When B2 uranium arsenide is calculated with r2SCAN, the Fermi-level density of states is 0.22 per eV per atom. We ran r2SCAN on Ca3Ir2In3 [Pnma] and found that its Fermi-level density of states is 0.50 per eV per atom. We ran r2SCAN on SrSc4S6 [Cmcm] and found that its Fermi-level density of states is 0.40 per eV per atom. When TiCr3Ge2C2 [P3m1] is calculated with r2SCAN, the Fermi-level density of states is 0.50 per eV per atom. When Y4RhTe3 [P2/c] is calculated with r²SCAN+rVV10, the Fermi-level density of states is 0.56 per eV per atom. When Ba3NbAs4 [Pnma] is calculated with r²SCAN+rVV10, the Fermi-level density of states is 0.13 per eV per atom. We ran r2SCAN on BaPdGe2 [Cmcm] and found that its Fermi-level density of states is 0.57 per eV per atom. When Sc5Ga2As2 [Cmce] is calculated with r2SCAN, the Fermi-level density of states is 0.54 per eV per atom.